Computed values

When a surface Ta atom (bonded to 5 N, and to N of the adsorbate; 0.1 Å below the adsorbate-free surface's top heavy atom) beside intact adsorbed N2O on bare cubic TaN(100), distorted (coverage 0.65 per nm²) is calculated with r2SCAN ΔSCF on r2SCAN+rVV10 geometries (remark: its lab check passed, but had no case like this; the thin slab distorts; the surface is metastable, as it has a lower form; the slab is probably too thin, so it may be 0.4 eV off; at best metastable, as a reacted form is lower), the core-level Ta 4f7/2 binding-energy shift (relative to the substrate's own line) is 0.30 eV, the initial-state part of the Ta 4f7/2 shift (relative to the substrate's own line) is 0.12 eV and the final-state (screening) part of the Ta 4f7/2 shift (relative to the substrate's own line) is 0.18 eV.